Simulation summary

crystal & symmetry & method & isotropic aggregate V$_S$ [km s⁻¹] & Θ$_D$ (elastic) [K] \\
\hline
CuAg$_2$TaSSe$_3$ & No. 8 & r²SCAN & 1.552 & 172.0 \\
Si6Ge5C & P31m & PET-MAD-S 1.6 (machine-learned potential) & 3.965 & 489.9 \\
WPd$_5$Pt$_3$ & No. 44 & PET-OMAD-S (machine-learned potential) & 2.233 & 304.9 \\
Co$_3$IrPt$_4$Si$_4$ & No. 121 & SevenNet-l3i5 (machine-learned potential) & 1.820 & 258.6 \\
Ta$_3$W$_5$ & No. 155 & EAM (force field) & 2.344 & 301.7 \\
YScVAsO8 & I-4m2 & PBEsol & 3.558 & 513.6 \\
Hf4NbVGe4 & P4/m & PET-OMat-S (machine-learned potential) & 2.862 & 362.1 \\
In$_3$La$_2$YGa$_3$ & No. 38 & PET-OMAD-S (machine-learned potential) & 1.912 & 221.3 \\
Ti$_3$Fe$_5$RuSi$_2$Ge & No. 8 & PET-OMat-S+D3(BJ) (machine-learned potential) & 4.357 & 634.9 \\
Mo$_3$PdSe$_8$ & No. 148 & SevenNet-l3i5 (machine-learned potential) & 2.178 & 268.4 \\
H$_4$Hg$_2$N$_2$BrCl & No. 25 & MACE-MPA-0+D3(BJ) (machine-learned potential) & 1.185 & 157.0 \\
Ca$_4$Pd$_4$As$_3$P & No. 42 & PET-OMat-S (machine-learned potential) & 2.040 & 245.3 \\
ZnCdHg$_2$S$_3$Se & No. 6 & PBEsol & 1.696 & 196.2 \\
Mg$_2$Al$_3$GaGe$_2$N$_8$ & No. 8 & PET-OMAD-S (machine-learned potential) & 4.647 & 685.3 \\
La$_8$SiGe$_7$ & No. 8 & PET-MAD-S 1.6 (machine-learned potential) & 1.877 & 209.8 \\
Ru$_3$PtZn & No. 15 & PBEsol & 3.057 & 425.5 \\